4H-SiC (P63mc), Cl on C's site, 4H polytype, hexagonal (h) C site, neutral, 1 unpaired electron, averaged over directions
functional: PBEsol (partly with r2SCAN force constants) + T-matrix and Boltzmann transport
remark: the same calculation in r2SCAN missed its lab check; leaves out scattering by the defect's spin or reorientation; from a small supercell, whose images affect the defect strongly
number density of defects degrading the 300 K lattice thermal conductivity by 10%: 3.6e+18 cm⁻³
number density of defects degrading the 300 K lattice thermal conductivity by 50%: 6.8e+19 cm⁻³